gaseous ScCl3(PH3)⁺, doublet, cation of: trichloro(phosphine)scandium; ωB97X-D3(BJ); E_ZPE: 0.870 eV; smallest harmonic wavenumber: 35 cm-1; highest ν_harm: 2584 cm-1
gaseous GaHEt⁺, singlet, cation of: ethylhydridogallium; ωB97X-D3(BJ); E_ZPE: 1.967 eV
gaseous BrF5⁺, doublet, cation of: bromine pentafluoride; ωB97X-D3(BJ); E_ZPE: 0.353 eV; smallest harmonic wavenumber: 174 cm-1; highest ν_harm: 792 cm-1
gaseous InH(NH3), name: amminehydridoindium; ωB97X-D3(BJ); E_ZPE: 1.119 eV; smallest harmonic wavenumber: 83 cm-1; highest ν_harm: 3640 cm-1
gaseous AlMe3(SMe2)⁻, doublet, in loosely held pieces, anion of: (dimethyl sulfide)trimethylaluminium; ωB97X-D3(BJ); E_ZPE: 4.791 eV
gaseous GaBr, name: gallium monobromide; ωB97X-D3(BJ); E_ZPE: 0.017 eV; vibrational constant ω_e: 278 cm-1
gaseous GaMe2(NH2)⁺, doublet, cation of: amidodimethylgallium; ωB97X-D3(BJ); E_ZPE: 2.608 eV
gaseous InMe2(SiMe3)⁺, doublet, cation of: dimethyl(trimethylsilyl)indium; ωB97X-D3(BJ); E_ZPE: 4.984 eV
gaseous Sn(dmamp)⁺, singlet, cation of: (1-dimethylamino-2-methyl-2-propoxo)tin; ωB97X-D3(BJ); E_ZPE: 5.498 eV
gaseous WF5(NHtBu)⁺, doublet, cation of: (tert-butylamido)pentafluorotungsten; ωB97X-D3(BJ) (remark: the ion is at best metastable); E_ZPE: 4.104 eV
gaseous CuO2⁺, quintet, rearranged, cation of: copper dioxide; ωB97X-D3(BJ); E_ZPE: 0.124 eV
gaseous Ru(CO)3, name: tricarbonylruthenium; ωB97X-D3(BJ); E_ZPE: 0.671 eV; smallest harmonic wavenumber: 51 cm-1; highest ν_harm: 2180 cm-1
gaseous PbMe2, name: dimethyllead; ωB97X-D3(BJ); E_ZPE: 1.897 eV
gaseous HfCl3I, name: trichloroiodohafnium; ωB97X-D3(BJ); E_ZPE: 0.117 eV; smallest harmonic wavenumber: 74 cm-1; highest ν_harm: 405 cm-1
gaseous Si(nBu)F3⁻, doublet, anion of: butyltrifluorosilane; ωB97X-D3(BJ) (remark: the ion is at best metastable); E_ZPE: 3.552 eV
gaseous C2H6⁺, doublet, cation of: ethane; ωB97X-D3(BJ); E_ZPE: 1.869 eV; smallest harmonic wavenumber: 244 cm-1; highest ν_harm: 3267 cm-1
gaseous ZrMe(OMe)⁻, doublet, anion of: methoxo(methyl)zirconium; ωB97X-D3(BJ); E_ZPE: 1.988 eV
gaseous SnCl2(NCMe), name: (acetonitrile)dichlorotin; ωB97X-D3(BJ); E_ZPE: 1.322 eV
gaseous SiH3(hmds), name: (bis(trimethylsilyl)amino)silane; ωB97X-D3(BJ); E_ZPE: 7.000 eV
gaseous PF5⁻, doublet, anion of: phosphorus pentafluoride; ωB97X-D3(BJ); E_ZPE: 0.374 eV; smallest harmonic wavenumber: 218 cm-1; highest ν_harm: 815 cm-1
gaseous ZrCl3(NSi2H6), name: trichloro(disilylamido)zirconium; ωB97X-D3(BJ); E_ZPE: 1.679 eV
gaseous AlMe(NHMe), name: methyl(methylamido)aluminium; ωB97X-D3(BJ); E_ZPE: 2.449 eV
gaseous AlCl3(PMe3)⁺, doublet, cation of: trichloro(trimethylphosphine)aluminium; ωB97X-D3(BJ); E_ZPE: 3.244 eV
gaseous InCl2(OH)⁺, doublet, cation of: dichloro(hydroxo)indium; ωB97X-D3(BJ); E_ZPE: 0.355 eV; smallest harmonic wavenumber: 63 cm-1; highest ν_harm: 3656 cm-1
gaseous Ga(OAc)⁻, doublet, anion of: (acetato)gallium; ωB97X-D3(BJ) (remark: more diffuse functions might bind the anion more; the ion is at best metastable); E_ZPE: 1.364 eV; smallest harmonic wavenumber: 28 cm-1; highest ν_harm: 3162 cm-1
gaseous Fe(allyl)2, name: bis(allyl)iron; ωB97X-D3(BJ); E_ZPE: 3.844 eV
gaseous IF3, name: iodine trifluoride; ωB97X-D3(BJ); E_ZPE: 0.161 eV
gaseous PClBr2, name: dibromochlorophosphine; ωB97X-D3(BJ); E_ZPE: 0.116 eV
gaseous MoO2EtCl, name: chloro(ethyl)dioxomolybdenum; ωB97X-D3(BJ); E_ZPE: 1.990 eV
gaseous SnCl3(StBu), name: (tert-butanethiolato)trichlorotin; ωB97X-D3(BJ); E_ZPE: 3.505 eV
gaseous SiH2=NH⁻, doublet, anion of: silanimine; ωB97X-D3(BJ); E_ZPE: 0.738 eV; smallest harmonic wavenumber: 415 cm-1; highest ν_harm: 3528 cm-1
gaseous SnMe3(tBu)⁺, doublet, cation of: (tert-butyl)trimethyltin; ωB97X-D3(BJ); E_ZPE: 6.247 eV